Simulation summary

H_i near the SiO₂/4H-SiC(1-100) interface, 1.8 Å into the amorphous SiO2 from interface 2, bonded to 1 O at charge +1, bonded to 1 O at charge -1 | HSE06 (remark: one site in one model; shallow levels aren't counted; involves a charge that breaks a bond of the interface's own; the H stays a proton, with its electrons on the stack's own atoms) | equilibrium defect charge at E_F − E_V = 0, referenced to the 4H-SiC valence band: 1 e | stable defect charge in the n-type limit (E_F = E_CBM) of 4H-SiC: -1 e